Q: What does RPA@r²SCAN give for TaW2B6 (R-3m)?
A: The energy of formation is -0.27 eV per atom.

Q: What does HSE06+D3(BJ) give for the tantalum molybdenum vanadium sulfide Ta2MoVS8 (Pmm2) (remark: doubtful: the cell isn't fully relaxed)?
A: The energy of formation is -1.20 eV per atom.

Q: What does HSE06 hybrid DFT give for the Nb_W defect (next to 10 Si) in TaW3GeSi7 (P4mm) (with 8.33% niobium)?
A: The density of states within about 0.4 eV of the Fermi level is 0.191 states/eV per atom.

Q: What does DFT-LDA give for the gallium selenide Ga2Se5 (C2/m)?
A: The volume is 23.1 Å³ per atom.

Task: estimate the r²SCAN+rVV10+SOC result for a two-dimensional crystal of Mo3S2SeTe3 (Cm) (2-layer).
Answer: theoretical smallest direct gap 0.839 eV

Task: estimate the r2SCAN meta-GGA result for the neutral V_Zr defect in zirconium iridium platinum silicide Zr2Ir3PtSi4 (P-4m2) (calculated in a cell of 30 atoms).
Answer: mean outward shift of the defect site's first shell of neighbours -0.002 Å and largest shift of a host atom 0.148 Å

Task: estimate the HSE06 hybrid DFT result for the (11-20) surface of aluminum carbide Al2C (P-3m1) (4.6 Å thick film).
Answer: density of states within about 0.2 eV of the Fermi level 0.205 states/eV per atom

Q: What does DFT (PBEsol) give for the P_O defect (site 15 of 15) in Al10Ge2O19 (Cmc2_1) (1/38 substitution) (remark: doubtful: two programs disagree under PBEsol)?
A: The net spin moment of the cell is 0.500 μB.

Q: What does DFT (PBEsol) give for the magnesium nickel oxide MgNi4O8 (R-3m) (remark: not the ground state; doubtful: the moment doesn't fit the electron count, so bands are partly filled on this k-mesh)?
A: The largest spin moment on one atom is 1.465 μB.

Q: What does r2SCAN meta-GGA give for the (10-11) surface of Pt2Au3 (R-3m) (4.9 Å film)?
A: The mean distance to the nearest neighbour is 2.664 Å, the distance between the film's outermost nuclei is 3.234 Å and the shortest distance between two atoms is 2.634 Å.

Q: What does HSE06 hybrid DFT give for the neutral Tl_i defect in thallium nickel gallium fluoride TlNiGaF6 (P312) (calculated in a cell of 27 atoms)?
A: The theoretical widest gap near the Fermi level is 4.284 eV, the theoretical gap between filled and empty levels is 0.000 eV, the net spin moment of the cell is 5 μB and the largest spin moment on one atom is 1.760 μB.

Task: estimate the r²SCAN+D3(BJ) result for the neutral V_Se defect (site 1 of 2) in a sheet of ReSeTe (36-atom supercell, elemental reference states) (remark: doubtful: it includes the strain energy of another functional's geometry).
Answer: defect formation energy 3.51 eV